Simulation summary

1. the gas-phase abstraction RuH2(PF3)4 + H → RuH(PF3)4 + H2: ωB97X-D3(BJ) internuclear separation of the reacting Ru–H bond in the first reactant 1.63 Å, Mayer bond order of the reacting Ru-H bond in the first reactant 0.80, Hirshfeld charge of Ru in the first reactant -0.03 e